Computed values

compound	case	functional	remark	shortest bond length Ru-Ru [Å]	longest bond length Ru-Ru [Å]	bond length Ru-Cl (to the adsorbate) [Å]	bond length Ru-Si (to the adsorbate) [Å]
Ru(0001), with a quarter layer of O in hcp hollows (2×2)	surface Ru atom (bonded to 9 Ru, and to Cl and Si of the adsorbate; 1.2 Å below the adsorbate-free surface's top heavy atom) beside reacted SiH3Cl (split into ClHSi (on O and Ru) and 2 × H (on Ru)), coverage 0.99 per nm²	r2SCAN+rVV10	other products may be lower	2.57	2.73	2.50	2.96